Calculated properties

Formula; Space group; Case; Method; Remark; Result
Li4Ba; P63/mmc; (10-11) surface, ending in Li over 2 Li; r2SCAN; -; workfunction 2.63 eV
Ca8AsP3I4; R-3m; C on P's site; r2SCAN+rVV10 with HSE06 band edges; -; "unpaired electron count at charge +1 2; unpaired electron count at charge 0 1; unpaired electron count at charge -1 0.00"
Ba2TiS4; No. 11; F dopant on a S site (F_S), 4f site at (-0.01, 0.01, 0.72); r2SCAN+rVV10 with HSE06 band edges; further charges may be stable; "(+/0) donor level above the valence band 2.25 eV; (+/0) donor level below the conduction band 1.05 eV"
Ca3Au2Ga4; No. 12; (20-1) surface, terminated by a half-occupied layer of Ca, with Au beneath; r2SCAN; -; outward shift δz of outer Ca atoms with respect to mid-slab -0.34 angstrom